According to DFT-r2SCAN, a neutral vacancy on the Zr sublattice in LiPbRhZr (#216) (calculated in a cell of 32 atoms) has a mean outward shift of the defect site's first shell of neighbours of -0.487 Å and a largest shift of a host atom of 1.054 Å.
According to DFT-PBEsol, a neutral Cu antisite on the vanadium site in Cu3S4V (#121) (calculated in a cell of 32 atoms) has a mean outward shift of the defect site's first shell of neighbours of 0.022 Å and a largest shift of a host atom of 0.095 Å.
At the DFT-r2SCAN level, a neutral vacancy on the Sc sublattice in MgNi4Sc (#216) (calculated in a cell of 24 atoms) shows a mean outward shift of the defect site's first shell of neighbours of -0.037 Å and a largest shift of a host atom of 0.315 Å.
According to DFT-r2SCAN, a neutral Si vacancy (next to 4 Ni and 6 Si) in TiNiSi4 (C2/m) (36-atom cell) has a mean outward shift of the defect site's first shell of neighbours of -0.022 Å and a largest shift of a host atom of 0.062 Å.
According to DFT-r2SCAN, a neutral S-on-Se antisite (site 1 of 4) in CdHg7S4Se4 (Pm) (32-atom cell) has a mean outward shift of the defect site's first shell of neighbours of -0.080 Å and a largest shift of a host atom of 0.107 Å.
According to DFT-r2SCAN, a neutral K vacancy (next to 3 As, 3 K and 3 Rb) in RbK5As2 (P3m1) (24-atom cell) has a mean outward shift of the defect site's first shell of neighbours of -0.234 Å and a largest shift of a host atom of 0.515 Å.
According to DFT-r2SCAN, a neutral Mg antisite on the Ga site (5-fold site) in Ga3InMg4Sr2 (#115) (calculated in a cell of 30 atoms) has a mean outward shift of the defect site's first shell of neighbours of 0.186 Å and a largest shift of a host atom of 0.337 Å.
At the DFT-r2SCAN level, a neutral vacancy on the La sublattice in LaYO3 (lanthanum yttrium oxide) (#156) (calculated in a cell of 30 atoms) shows a mean outward shift of the defect site's first shell of neighbours of 0.312 Å and a largest shift of a host atom of 0.644 Å.
At the DFT-r2SCAN level, a neutral Lu antisite on the Na site (site 1 of 2) in Cl6LuNa3 (#148) (calculated in a cell of 30 atoms) shows a mean outward shift of the defect site's first shell of neighbours of -0.109 Å and a largest shift of a host atom of 0.120 Å.
At the DFT-r2SCAN level, a neutral Pd vacancy (next to 8 Au and 4 Bi) in Pd3Au4Bi (I4/mmm) (32-atom cell) shows a mean outward shift of the defect site's first shell of neighbours of -0.015 Å and a largest shift of a host atom of 0.052 Å.
According to DFT-r2SCAN, a neutral vacancy on the Ta sublattice (site 2 of 2) in PtTa (#51) (calculated in a cell of 24 atoms) has a mean outward shift of the defect site's first shell of neighbours of -0.034 Å and a largest shift of a host atom of 0.205 Å.
According to DFT-r2SCAN, a neutral Ge antisite on the Ru site in GeRu2Si (#225) (calculated in a cell of 32 atoms) has a mean outward shift of the defect site's first shell of neighbours of 0.068 Å and a largest shift of a host atom of 0.081 Å.